First-principles data

Calculations on a missing aluminum atom near the interface of Al0.5Ga0.5N coherently grown on GaN(0001) (in Al0.5Ga0.5N, 4.1 Å from interface 1 (GaN (0001), Ga face, against Al0.5Ga0.5N), 4 N first neighbours) with HISS (remark: one site in one model; the same calculation in HSE06 missed its lab check) yield a transition level above valence band of GaN (0/-1) of 1.69 eV, a transition level above valence band of GaN (-1/-2) of 2.24 eV and a transition level above valence band of GaN (-2/-3) of 2.58 eV.

With harmonic transition-state theory on rev-vdW-DF2, we obtain for the reaction MoO2Cl2* + H* → MoO2Cl* + HCl* on Si-terminated Mo3Si(110) precovered with 14.8 H per nm² (surface cell area 1.35 nm²) (remark: this method missed its lab check on clean surfaces' barriers; the layer rearranges into a higher form than its reference, and a lower one may exist; an adsorbed state may be short-lived; may be too fast, as any rise to the separated fragments isn't counted) a log10 of the forward rate constant in s⁻¹ (200 °C, per site at unit coverages) of 3.9, a log10 of the forward rate constant in s⁻¹ (300 °C, per site at unit coverages) of 5.7 and a log10 of the forward rate constant in s⁻¹ (400 °C, per site at unit coverages) of 6.9.

With r²SCAN+rVV10, we obtain for a single Mn adatom on Cu(110) under 1.5% of biaxial tension a distance to the nearest Cu atom (at its lowest site) of 2.46 Å, a height above the clean surface's outermost atom (at its lowest site) of 1.27 Å, a Bader charge (at its lowest site) of 0.59 e and a magnitude of its Hirshfeld spin moment (at its lowest site) of 4.67 μB.

With HSE06 on r²SCAN geometries, we obtain for a Ga atom (bonded to 4 O; 3.71 Å from the defect) at an O vacancy with one H 2.1 Å away (charge -1; as H on metal; the missing O was bonded to 1 Ga and 3 Zn; the metals nearest to the vacant site are Ga at 1.5 Å, Zn at 1.7 Å, Zn at 1.8 Å, Zn at 2.0 Å and Zn at 3.3 Å) in amorphous oxide with a metal composition of In:Ga:Zn = 1:1:2 (remark: such values missed their lab check; a learned potential made the glass; it may ionize in a larger cell; metals trap two of the electrons, and in HSE06 such forms are almost never as stable as charge +1) a quadrupole coupling C_Q of ⁷¹Ga of 24.3 MHz.

Calculations on the gas-phase oxygen transfer RhH(PF3)3 + N2O → RhH(O)(PF3)3 + N2 with ωB97X-D3(BJ) yield a transition-state entropy at 298 K and 1 bar (relative to the separated reactants, triplet path, step 1 of 2) of -146.4 J/(mol K) and a zero-point contribution to the transition-state enthalpy (relative to the separated reactants, triplet path, step 1 of 2) of -5.4 kJ/mol.

Calculations on silicon substituting for zirconium adjacent to magnesium substituting for zirconium in monoclinic zirconia (charge -1, spin 1/2, about C1 symmetry, nucleus: Mg with 7 O at 2.04 to 2.42 Å, part of the defect, 4.79 Å from the atom with the most spin) with DD-PBE0 on HSE06 geometries (remark: this charge is never the stable one) yield a quadrupole coupling eQVzz/h of ²⁵Mg of 4.72 MHz and a net spin on the atom (in its Voronoi cell) of 0.001 electrons.

Calculations on hydrogen at an interstitial site adjacent to zinc substituting for aluminum in α-alumina (space group R-3c) (charge +1, spin 1/2, about C1 symmetry, nucleus: Zn with 4 O at 1.83 to 2.23 Å and 1 H at 2.03 Å, part of the defect, 2.59 Å from the atom with the most spin) with HSE06 (remark: the isotropic part lacks core polarization) yield a principal ⁶⁷Zn hyperfine value (smallest in size) of -6.18 MHz, a principal ⁶⁷Zn hyperfine value (middle in size) of -8.77 MHz and a principal ⁶⁷Zn hyperfine value (largest in size) of -10.8 MHz.

With HSE06-D3(BJ)//r²SCAN+rVV10, we obtain for the reaction Zr-O-H* + LaCp3 → Zr-O-La(C5H5)2* + CpH (next cycle's ligand exchange; following O-H* + ZrCl4 → O-ZrCl3* + HCl and then O-ZrCl3* + H2O → O-ZrCl2(OH)* + HCl and then O-ZrCl2(OH)* + H2O → O-ZrCl(OH)2* + HCl and then O-ZrCl(OH)2* + H2O → O-Zr(OH)3* + HCl; the grafted Zr is bonded to one O and one OH of the surface) on α-cristobalite SiO2(101) with 4.9 single silanols per nm² (1.63 nm² cell) (remark: r2SCAN+rVV10 missed its lab check on barriers) an activation barrier (from the adsorbed state) of 0.75 eV, a transition-state energy (relative to the separated reactants) of -0.79 eV, a reverse barrier (from the adsorbed products) of 0.63 eV and an overall barrier (largest rise from any state to a later one, desorption included) of 0.87 eV.

With ωB97M-V//r²SCAN+rVV10, we obtain for the reaction P2(g) → P2* (adsorption of a growth species) on (111)A-oriented GaAs with a clean 2×2 surface (1.66 nm² surface cell) (remark: not checked against measurements) an adsorption energy (negative if bound) of -0.56 eV.

With PW6B95-D3(BJ)//ωB97X-D3(BJ), we obtain for the gas-phase abstraction Ir(acac)(CO)2 + F → Ir(CH3C(O)CHC(CH2)O)(CO)2 + HF (acac: acetylacetonate) (remark: the same calculation in ωB97M-V missed its lab check on transition metals' reaction enthalpies) a reaction enthalpy at 298 K of -171.9 kJ/mol.

With B2GP-PLYP-D3(BJ)//ωB97X-D3(BJ), we obtain for the gas-phase dissociative electron attachment e⁻ + YCl2(NHtBu) → YCl2 + NHtBu⁻ (remark: not checked against measurements) a thermochemical threshold energy at 0 K of 3.38 eV.

Calculations on a C atom (in C11H10Co2O5; bonded to H, C and 2 Co) of the adsorbed product of the step CCTBA → CO* + C11H10Co2O5* (CCTBA dissociates at its Co-C bond) on adsorbate-free Ir (111) facet (adsorbed at an areal density of 0.98/nm²) with r²SCAN ΔSCF on r²SCAN+rVV10 geometries (remark: its lab check passed, but had no case like this; the product may have lower forms; a charge-transfer final state, so the main line may lie higher) yield a core-level C 1s binding energy (from the Fermi level, calibrated to one measured line) of 283.35 eV.